Computed values

When InNi3Mg2 (R-3m) is calculated with PBEsol+DMFT, the largest lasting moment of a d shell in the paramagnet is 0.113 μB, the largest instantaneous moment of a d shell is 0.955 μB and the mass enhancement of the quasiparticles is 1.455.
When MoP2 (Cmc2_1) (-1.5% uniaxial strain along [100]) is calculated with PBEsol+DMFT, the largest lasting moment of a d shell in the paramagnet is 0.012 μB, the largest instantaneous moment of a d shell is 1.702 μB and the mass enhancement of the quasiparticles is 1.081.
We ran PBEsol+DMFT on InRu2W (P4/mmm) and found that its largest lasting moment of a d shell in the paramagnet is 0.141 μB, its largest instantaneous moment of a d shell is 1.508 μB and its mass enhancement of the quasiparticles is 1.143.
We ran PBEsol+DMFT on Ni2AlSi (Fm-3m) (on the lattice of Ru2AlSi) and found that its largest lasting moment of a d shell in the paramagnet is 0.022 μB, its largest instantaneous moment of a d shell is 0.948 μB and its mass enhancement of the quasiparticles is 1.150.
We ran PBEsol+DMFT on HfFeGa5 (P4/mmm) and found that its largest lasting moment of a d shell in the paramagnet is 0.255 μB, its largest instantaneous moment of a d shell is 1.700 μB and its mass enhancement of the quasiparticles is 1.223.
When ZnNb2C (P6_3/mmc) is calculated with PBEsol+DMFT, the largest lasting moment of a d shell in the paramagnet is 0.000 μB, the largest instantaneous moment of a d shell is 1.707 μB and the mass enhancement of the quasiparticles is 1.090.
When Ti2CoSi (F-43m) is calculated with PBEsol+DMFT, the largest lasting moment of a d shell in the paramagnet is 1.241 μB and the largest instantaneous moment of a d shell is 1.970 μB.
When L12 Pt3Cr (Pm-3m) (+2.25% biaxial strain in the (110) plane, other dimensions held) is calculated with PBEsol+DMFT, the largest lasting moment of a d shell in the paramagnet is 3.758 μB and the largest instantaneous moment of a d shell is 3.951 μB.
When HfMnAu4 (C2/m) (+4.5% shear strain between [010] and [100]) is calculated with PBEsol+DMFT, the largest lasting moment of a d shell in the paramagnet is 3.934 μB and the largest instantaneous moment of a d shell is 4.016 μB.
We ran PBEsol+DMFT on IrMoSi (Imma) and found that its largest lasting moment of a d shell in the paramagnet is 0.098 μB, its largest instantaneous moment of a d shell is 1.742 μB and its mass enhancement of the quasiparticles is 1.080.
When MnFe3Al6 (Amm2) is calculated with PBEsol+DMFT, the largest lasting moment of a d shell in the paramagnet is 1.628 μB, the largest instantaneous moment of a d shell is 2.329 μB and the mass enhancement of the quasiparticles is 2.446.
We ran PBEsol+DMFT on Sn2VS3Se3 (R3) (+2.4% biaxial strain in the (0001) plane, other dimensions held) and found that its largest lasting moment of a d shell in the paramagnet is 0.355 μB, its largest instantaneous moment of a d shell is 1.831 μB and its mass enhancement of the quasiparticles is 1.231.